{"compound": "Cu2O(100) with 5.6 bridging OH per nm² (a model of copper's native oxide), carrying the product of O-H* + Ru(dmpd)2 → O-Ru(dmpd)* + Hdmpd", "system": "reaction Ru(dmpd)* + H2 → RuH* + Hdmpd, A = 1.43 nm² per cell", "method": "r2SCAN+rVV10", "remark": "the precursor's own reaction is doubtful; the reference surface relaxed to a lower form", "dTS(H–C) of the bond formed in the reaction [Å]": 1.70, "dTS(Ru–H) of the bond formed in the reaction [Å]": 1.64, "H-H separation in the transition state, bond broken in the reaction [Å]": 1.60, "lower bound for the imaginary normal-mode frequency of the first-order saddle point [cm⁻¹]": 587}
{"compound": "amorphous SiO2 with 4.1 OH per nm²", "system": "reaction O-H* + AlHMe2 → O-AlHMe* + CH4 (AlHMe2 = hydridodimethylaluminium), 1.45 nm² cell", "method": "r2SCAN+rVV10", "remark": "one patch of a glass that a learned potential made; the slab has a lower form", "dTS(H–C) of the bond formed in the reaction [Å]": 1.56, "dTS(Al–O) of the bond formed in the reaction [Å]": 1.82, "O–H separation at the saddle point for the bond that breaks [Å]": 1.11, "Al–C separation at the saddle point for the bond that breaks [Å]": 2.05, "lower bound for the imaginary normal-mode frequency of the first-order saddle point [cm⁻¹]": 550, "ZPE(TS) − ZPE(separated reactants) [eV]": -0.04}
{"compound": "NH2/NH-terminated amorphous Si3N4 (4.3 NH2/nm², 4.3 NH/nm²)", "system": "reaction N-H* + Ir(MeCp)(chd) → N-Ir(chd)* + MeCpH (Ir(MeCp)(chd) = (1,3-cyclohexadiene)(methylcyclopentadienyl)iridium), A = 1.16 nm² per cell", "method": "r2SCAN+rVV10", "remark": "one patch of a glass that a learned potential made; the slab has a lower form", "dTS(H–C) of the bond formed in the reaction [Å]": 1.34, "dTS(Ir–N) of the bond formed in the reaction [Å]": 2.26, "N–H separation at the saddle point for the bond that breaks [Å]": 1.38, "smallest of the 5 scissile iridium–carbon bond distances at the transition state [Å]": 2.38, "longest iridium–carbon distance in the transition state among the 5 such bonds broken in the reaction [Å]": 3.65, "lower bound for the imaginary normal-mode frequency of the first-order saddle point [cm⁻¹]": 1108}
{"compound": "amorphous Al2O3 with 7.2 OH per nm², carrying the product of O-H* + RuCpEt(CO)2 → O-RuEt(CO)2* + CpH", "system": "reaction RuEt(CO)2* + H2 → RuH(CO)2* + C2H6, A = 1.11 nm² per cell", "method": "r2SCAN+rVV10", "remark": "one patch of a glass that a learned potential made; the precursor's own reaction is doubtful; the slab has a lower form", "dTS(H–C) of the bond formed in the reaction [Å]": 1.72, "dTS(Ru–H) of the bond formed in the reaction [Å]": 1.63, "H-H separation in the transition state, bond broken in the reaction [Å]": 1.11, "Ru–C separation at the saddle point for the bond that breaks [Å]": 2.23, "lower bound for the imaginary normal-mode frequency of the first-order saddle point [cm⁻¹]": 796, "ZPE(TS) − ZPE(separated reactants) [eV]": 0.12}
{"compound": "hydroxylated monoclinic ZrO2(-111), with 4.5 bridging OH per nm²", "system": "reaction O-H* + Ru(cymene)(chd) → O-Ru(chd)(cymene·H)* (Ru(cymene)(chd) = (1,3-cyclohexadiene)(p-cymene)ruthenium), 1.33 nm² cell", "method": "r2SCAN+rVV10", "dTS(H–C) of the bond formed in the reaction [Å]": 1.16, "dTS(Ru–O) of the bond formed in the reaction [Å]": 3.39, "O–H separation at the saddle point for the bond that breaks [Å]": 1.82, "lower bound for the imaginary normal-mode frequency of the first-order saddle point [cm⁻¹]": 145}
{"compound": "bare molybdenum(110)", "system": "reaction C8H20NSi* + H2 → SiMe2(nBu)(NMe2) + H* at a full inhibitor layer of butyl(dimethylamino)dimethylsilane (bound by SiMe2(nBu)(NMe2) → SiC8H20N* + ½ H2; 2.0 per nm²), A = 1.54 nm² per cell", "method": "r2SCAN+rVV10", "dTS(H–C) of the bond formed in the reaction [Å]": 1.37, "H-H separation in the transition state, bond broken in the reaction [Å]": 2.93, "shorter of the two scissile carbon–molybdenum bond distances at the transition state [Å]": 2.44, "carbon–molybdenum distance in the transition state for the longer of the two such bonds broken in the reaction [Å]": 2.68, "N–Mo separation at the saddle point for the bond that breaks [Å]": 2.56, "lower bound for the imaginary normal-mode frequency of the first-order saddle point [cm⁻¹]": 1048}
{"compound": "O-Mo(C6H6)(C6H6·H)*-decorated amorphous Ta2O5 (4.7 OH per nm²), made by O-H* + Mo(C6H6)2 → O-Mo(C6H6)(C6H6·H)*", "system": "reaction Mo(C6H6)(C6H6·H)* + H2 → MoH(C6H6)* + C6H6·H2, A = 1.27 nm² per cell", "method": "r2SCAN+rVV10", "remark": "an unconfirmed saddle; one patch of a glass that a learned potential made; the slab has a lower form", "dTS(H–C) of the bond formed in the reaction [Å]": 1.31, "dTS(Mo–H) of the bond formed in the reaction [Å]": 1.68, "H-H separation in the transition state, bond broken in the reaction [Å]": 1.96, "lower bound for the imaginary normal-mode frequency of the first-order saddle point [cm⁻¹]": 53}
{"compound": "amorphous HfO2 with 6.7 OH per 100 Å² of surface", "system": "reaction O-H* + Y(MeCp)3 → O-Y(MeCp)2* + MeCpH (Y(MeCp)3 = tris(methylcyclopentadienyl)yttrium), A = 1.19 nm² per cell", "method": "r2SCAN+rVV10", "remark": "one patch of a glass that a learned potential made", "dTS(H–C) of the bond formed in the reaction [Å]": 1.35, "dTS(Y–O) of the bond formed in the reaction [Å]": 2.20, "O–H separation at the saddle point for the bond that breaks [Å]": 1.29, "smallest of the 5 scissile yttrium–carbon bond distances at the transition state [Å]": 2.70, "longest yttrium–carbon distance in the transition state among the 5 such bonds broken in the reaction [Å]": 3.83, "lower bound for the imaginary normal-mode frequency of the first-order saddle point [cm⁻¹]": 971}